Computed values

## α-cristobalite SiO2(101) with 4.9 single silanols per nm², band of the antisymmetric B-Cl stretch of Cl bonded to B (mixed with the skeletal bend at B bonded to two Cl and O; one mode per cell) at the reacting site after the step O-SiMe3* + BCl3 → O-BCl2* + SiMe3Cl (earlier: SiMe3(NMe2) binds at O-H and loses NMe2 as HNMe2), 1.6 nm² cell
r2SCAN+rVV10 results
remark: such values missed their lab check in r2SCAN+rVV10; the product may have lower forms
harmonic normal-mode frequency: 900 1/cm